[DFT (r2SCAN)] SnC in P63mc (remark: without LO-TO splitting): highest-frequency Γ mode without LO–TO splitting = 662 cm-1
[DFT (LDA)] GaSe, nanosheet (remark: without LO-TO splitting): highest-frequency Γ mode without LO–TO splitting = 316 cm-1
[PET-OMAD-S (machine-learned potential)] GeInSbSe4 in I-4m2 (remark: without LO-TO splitting): highest-frequency Γ mode without LO–TO splitting = 186 cm-1
[vdW-DF] ScNbSe4 in P-6m2 (remark: without LO-TO splitting): highest-frequency Γ mode without LO–TO splitting = 249 cm-1